Q: What does HSE06 ΔSCF on r²SCAN geometries give for an In atom (neighbours O at 2.13, 2.14, 2.16, 2.22 and 2.25 Å; H at 1.87 Å; nearest metal Ga at 3.07 Å; 1.87 Å from the defect) at interstitial H (charge -1; as H on metal; nearest metals In at 1.9 Å, In at 2.0 Å, In at 2.8 Å, In at 3.1 Å and In at 3.4 Å) in amorphous mixed oxide of indium, gallium and zinc in the atomic proportions 2:2:1 (remark: not checked against measurements; a learned potential made the glass; usually not the lowest form at this charge; without the cell's charged background, about 0.2 eV higher per unit of positive charge)?
A: The E_B(In 3d) − ⟨E_B(In 3d, defect-free film)⟩ is -0.61 eV.

Task: estimate the transition-state theory on HSE06-D3(BJ)//r²SCAN+rVV10 result for the etch step (*Ge)(*GeH)(*Si)Si(OH) + HF(g) + HF(g) → (*Ge)(*Si)SiF(OH) + *GeH2 + HF(g) (HF breaking the Si-Ge dimer bond, with a second HF as the proton's relay) on Si0.5Ge0.5(100) with each Si–Ge dimer capped by OH at Si and H at Ge, alternating sides along the row (at the Si that starts bonded to O at 1.66, Si at 2.36, Ge at 2.40 and Ge at 2.46 Å, whose 2.46 Å bond breaks, 1.22 nm² cell) (remark: r2SCAN+rVV10 missed its lab check on barriers; one random arrangement of the alloy).
Answer: log₁₀[k(25 °C)/s⁻¹] for reaction from the adsorbed complex -11.4, log₁₀[k(250 °C)/s⁻¹] for reaction from the adsorbed complex -1.2 and log₁₀[k(600 °C)/s⁻¹] for reaction from the adsorbed complex 4.2

Task: estimate the rev-vdW-DF2 result for the tungsten (110) surface with adsorbed NH2 (1.14 nm² cell).
Answer: average formation energy per adsorbate at a coverage of 10.5 nm⁻², relative to gas-phase NH3 and H2 -0.99 eV, average formation energy per adsorbate at a coverage of 12.3 nm⁻², relative to gas-phase NH3 and H2 -0.82 eV and average formation energy per adsorbate at a coverage of 14.1 nm⁻², relative to gas-phase NH3 and H2 -0.66 eV

Q: What does DD-PBE0 give for the O-site N dopant in a-InGaZnO4 (270 K/ps quench) (at an O site originally bonded to Zn at 1.93 Å, In at 2.06 Å, In at 2.13 Å) (remark: a learned potential made the glass; not checked against measurements, and a related check on crystals missed; one site in one model; includes a lasting rearrangement of the glass)?
A: The (−1/+1) charge transition level below the CBM is 0.83 eV and the (−1/+1) charge transition level above the VBM is 2.60 eV.

Task: estimate the r²SCAN+rVV10 result for a C atom (bonded to 3 H and N; C-N 1.46 Å) of intact adsorbed Hf(NMe2)4 on bare monoclinic ZrO2(-111) (coverage 0.75 per nm²).
Answer: shortest C–H bond 1.10 Å, C-H bond length (max) 1.11 Å and height relative to the topmost heavy atom of the surface before adsorption 1.3 Å

Task: estimate the HISS + one-dimensional multiphonon theory with HSE06 coupling result for ruthenium in an interstitial position in monoclinic HfO2 (net spin 1 μB at charge +3 and 2 μB at charge +2) (remark: a lower electronic state was found; the spin is unsure; the host also self-traps holes; the repulsion is overstated; depends on where the coupling is taken; such values missed their lab check badly, and real capture can be far faster).
Answer: hole capture cross section by direct multiphonon emission at 300 K for the defect in charge state +2 3.7e-22 cm²

Q: What does rev-vdW-DF2//r²SCAN+rVV10 give for tetrakis(dimethylamido)hafnium adsorbed on a full inhibitor layer of (dimethylamino)trimethylsilane (bound by SiMe3(NMe2) → SiC5H14N* + ½ H2; 1.8 per nm²) on bare Pt(111) (1.67 nm² cell) (remark: not checked against measurements)?
A: The adsorption energy for molecular (undissociated) adsorption, negative if favourable is -0.62 eV.

Task: estimate the r²SCAN+rVV10 result for a short-circuited RhAl(110)/wurtzite AlN(0001)/RhAl(110) capacitor (8 cation planes thick, CsCl-type RhAl strained to fit the film, abrupt single-domain model, at the interface that the polarization points away from) (remark: not checked against measurements; the electrode is strained by up to 6.4%).
Answer: number of contacts from film N to electrode Al, normalized by interface area 7.2 per nm², shortest distance from a film nitrogen atom to an electrode aluminum atom 1.91 Å, average N–Al contact length (N in the film, Al in the electrode) 1.96 Å, number of contacts from film N to electrode Rh, normalized by interface area 4.8 per nm², shortest distance from a film nitrogen atom to an electrode rhodium atom 2.18 Å and average N–Rh contact length (N in the film, Rh in the electrode) 2.23 Å

Q: What does transition-state theory on ωB97M(2)//PBE0-D3(BJ) give for the gas-phase reaction Si(OEt)4 + H2O → Si(OH)(OEt)3 + EtOH (remark: not checked against measurements; the barrier from the reactants' complex may be much higher)?
A: The log10 k_eff (s⁻¹) per molecule at 100 Pa co-reactant pressure and 200 °C is -8.4, the log10 k_eff (s⁻¹) per molecule at 100 Pa co-reactant pressure and 300 °C is -6.7 and the log10 k_eff (s⁻¹) per molecule at 100 Pa co-reactant pressure and 400 °C is -5.4.

Q: What does ωB97M-V//ωB97X-D3(BJ) give for gaseous SiCl2I2 (name: dichlorodiiodosilane)?
A: The proportion of I 5p character in the extra electron's orbital in the optimised anion structure is 47 %, the proportion of Si 3s character in the extra electron's orbital in the optimised anion structure is 28 %, the proportion of Si 3p character in the extra electron's orbital in the optimised anion structure is 13 %, the proportion of Cl 3p character in the extra electron's orbital in the optimised anion structure is 7 % and the rms radius of the added electron's orbital at the anion equilibrium geometry is 2.6 Å.

Task: estimate the r²SCAN-D4/SMD//B3LYP-D4 result for the aqueous oxidation of the Si-Si bond of Si(OSiH3)(SiH3)(OH)-SiH3 (a cluster model of silicon with oxygen) by H2O2 (3 further explicit waters, etchant at 1 mol/L, multistep oxidation) (remark: this method missed its lab check).
Answer: Gibbs free energy of activation ΔG‡ at 25 °C for the greatest climb from the reactants or any previously reached minimum 61.7 kJ/mol and log10 of the pseudo-first-order Eyring rate constant per bond in s⁻¹ at 25 °C and 1 mol/L etchant 2.0

Q: What does scalar-relativistic r²SCAN give for a pair of neutral C and Cl atoms in vacuum (lowest electronic state found, the interaction energy over the bare nuclei's repulsion) (remark: not checked against measurements)?
A: The screening function at an interatomic distance of 1.4 Å is -0.00297.

Q: What does optB88-vdW//rev-vdW-DF2 give for the reaction SiH3F* → SiH3* + F* on Ru/Si-terminated CsCl-type RuSi(110) (remark: the same calculation in rev-vdW-DF2 missed its lab check; it probably has a faster way to split)?
A: The forward activation barrier from the adsorbed reactant is 0.99 eV and the apparent activation energy relative to the gas-phase reactant is -0.49 eV.

Q: What does r²SCAN+rVV10 give for polar orthorhombic Hf0.5Zr0.5O2 (space group 29) with cation-site Ca at 6.25% and compensating O vacancies on 3.12% of the O sublattice (stress-free, one quasi-random Hf15Zr15Ca2O62 cell)?
A: The cell volume per cation is 33.84 Å^3 and the average anion off-centering along the polar direction, relative to the fluorite sites is 0.264 Å.

Task: estimate the harmonic transition-state theory on rev-vdW-DF2 result for CCHCC(a) → CHC(a) + C2(a) on the molybdenum (110) surface (remark: this method missed its lab check on barriers).
Answer: log10 k_fwd (s⁻¹) at 200 °C 10.0, log10 k_fwd (s⁻¹) at 300 °C 10.5, log10 k_fwd (s⁻¹) at 400 °C 10.9 and log10 of the reverse rate constant in s⁻¹ at 300 °C, per site at unit coverages 1.4

Task: estimate the scalar-relativistic r²SCAN result for a pair of neutral O and Zn atoms in vacuum (lowest electronic state found, positive if the Zn end is positive).
Answer: dipole moment at a separation of 0.125 Å -2.34 D, dipole moment at a separation of 0.15 Å -1.78 D, dipole moment at a separation of 0.2 Å -0.75 D, dipole moment at a separation of 0.25 Å 0.20 D, dipole moment at a separation of 0.3 Å 1.31 D and dipole moment at a separation of 0.35 Å 0.62 D

Task: estimate the HSE06 ΔSCF on r²SCAN+rVV10 geometries result for a Cl atom (bonded to Ge of the surface) of reacted BCl3 (split into BCl2 (on Ge) and Cl (on Ge)) on bare Ge(100) in the p(2×2) buckled-dimer reconstruction (coverage 0.78 per nm²) (remark: not checked against measurements; other products may be lower).
Answer: ΔBE(Cl 2p3/2) vs. Cl bonded to B in BCl3(g) -3.86 eV

Task: estimate the r²SCAN+rVV10 result for one Cl2 molecule in amorphous silicon oxycarbide with 9% C and no H (modelled as Si42C10O64) (at one cell's lowest site, centred 3.26 Å from the nearest atom of the undisturbed glass, closest contact Cl to O 3.04 Å) (remark: not checked against measurements; the glass is a bond-switching model; for the intact gas, which may also react with the glass).
Answer: solution energy E_sol (gas-phase reference, negative = bound) -0.66 eV and zero-point vibrational energy (ZPVE) correction to the solution energy 0.02 eV

Q: What does DFT-r2SCAN give for interstitial H (charge 0; as H on metal; nearest metals Zn at 1.8 Å, Ga at 2.6 Å, Ga at 2.7 Å, Ga at 2.8 Å and Ga at 2.9 Å) in amorphous Ga-Zn oxide (Ga:Zn = 1:1) (remark: not checked against measurements; a learned potential made the glass; this form is never the stable one in HSE06)?
A: The standard deviation of the complete electron paramagnetic resonance line shape from hyperfine coupling to indium, gallium and hydrogen nuclei is 19.4 mT, the residual In, Ga and H hyperfine-induced ESR width without the dominant nucleus (SD of the full spectrum about its centre) is 1.9 mT and the participation ratio (PR) of the spin density as a fraction of a roughly 160-atom cell is 0.031.

Task: estimate the DFT-PBEsol result for amorphous-phase ScSi (melt-quenched) (remark: a learned potential made the glass).
Answer: typical nearest-neighbor distance r_NN among Sc atoms 3.13 Å, typical Sc→Si NN distance 2.67 Å and typical nearest-neighbor distance r_NN among Si atoms 2.41 Å

Task: estimate the PBEsol on r²SCAN geometries result for hafnium at the scandium position in Al-Sc compound Al3Sc [No. 221] (remark: not checked against measurements).
Answer: E_sol(Hf), μ_Hf = E_bulk(Hf), μ_Sc = E_bulk(Sc) 0.25 eV

Task: estimate the r²SCAN-D4//ωB97X-D3(BJ) result for the SiH3SiHCl + H channel of gas-phase Si2H5Cl dissociation (parent molecule: chlorodisilane) (remark: not checked against measurements).
Answer: BDE(0 K) 3.56 eV

Task: estimate the r²SCAN+rVV10 result for AlCl3 on an otherwise clean Cu(100) surface (coverage 0.99 per nm², intact) (remark: this method missed its lab check; counts from the monomer, though the vapour can be largely dimers).
Answer: ΔE_ads (negative means binding) -1.91 eV

Q: What does r²SCAN+rVV10 give for a reconstructed, initially clean β-Ga2O3(010) slab with 2 F substituted for each of 2.9 O atoms per nm² (1.37 nm² cell) (remark: a rebuilt layer, which a real surface needn't reach)?
A: The vacuum potential energy step change from the unmodified surface, relative to the deep-slab potential is -0.91 eV.

Q: What does r²SCAN-D4//ωB97X-D3(BJ) give for the gas-phase dissociative electron attachment e⁻ + Ge(CH2SiMe3)Cl3 → GeCl3⁻ + CH2SiMe3 (remark: not checked against measurements)?
A: The E_th (thermochemical, 0 K) is -0.60 eV.

Task: estimate the r²SCAN+rVV10 result for Mg/Mo co-substituted wurtzite AlN with cation-site fractions of 6.25% Mg and 2.08% Mo (stress-free, one quasi-random Al44Mg3MoN48 cell).
Answer: effective coordination of Al atoms 3.9, mean bond length around Al 1.889 Å, effective coordination of Mg atoms 3.9, mean bond length around Mg 2.030 Å, effective coordination of Mo atoms 4.0 and mean bond length around Mo 1.868 Å

Q: What does r²SCAN+rVV10 give for the reaction MoOF4 → MoOF3* + F* (opening one of the surface's Si-O bonds) on methylated amorphous SiO2 (a model of SiOCH), with 2.8 Si-CH3 and 1.4 OH per nm² (1.45 nm² cell) (remark: not checked against measurements; one patch of a glass that a learned potential made; the slab may have a lower form)?
A: The reaction energy from the separated reactants to the adsorbed products is -0.13 eV.

Q: What does r²SCAN+rVV10 give for the reaction MoCl5 → MoCl4* + Cl* on Ru(0001)-(1×1)-H with H in fcc sites (1.01 nm² cell) (remark: this method missed its lab check on barriers)?
A: The transition-state energy relative to the separated reactants is -0.43 eV.

Q: What does LAK on r²SCAN geometries give for an In atom (bonded to 6 O; 3.07 Å from the defect) at interstitial H (charge -1; as a hydroxyl; nearest metals Zn at 2.4 Å, Zn at 2.5 Å, Ga at 2.5 Å, Zn at 2.8 Å and In at 3.1 Å) in amorphous mixed oxide of indium, gallium and zinc in the atomic proportions 1:3:2 (remark: such values missed their lab check, which had only other elements; a learned potential made the glass; metals trap two of the electrons, and in HSE06 such forms are almost never as stable as charge +1; includes a lasting rearrangement of the glass)?
A: The indium-115 quadrupolar coupling C_Q is 106 MHz.

Q: What does rev-vdW-DF2//r²SCAN+rVV10 give for the reaction 1/2 H2(g) → H(surface) on initially bare Al(110), after adsorbing 1.1 H per nm² (0.90 nm² cell) (remark: r2SCAN+rVV10 missed its lab check)?
A: The ΔE_r averaged over coverage from 0 to this value is 0.07 eV.

Q: What does r²SCAN+rVV10 give for the etch step H2O2(g) → H2O (near the surface, with no covalent bond to it) + O (on its neighbour Si and the site's own Si), with the surface's Si-Si (the named bond) parted (the first reaction of H2O2 near the Si-Si back bond of (*Si)2Si(OH)2; once the site has reacted with 1 H2O) on (111) surface of silicon with one H atop every top-layer Si atom (1.15 nm² cell) (remark: this method missed its lab check on barriers; another bond may react more easily)?
A: The E_a from the adsorbed state is 0.64 eV, the transition-state energy relative to the separated reactants is 0.12 eV and the reverse activation energy is 5.67 eV.

Q: What does rev-vdW-DF2 give for the reaction CHCHCHCCHCHO* + O* → CHCHCHCCHCO* + OH* on the Ir(111) surface (remark: not checked against measurements)?
A: The surface reaction energy ΔE, each adsorbate in its own cell is -0.23 eV.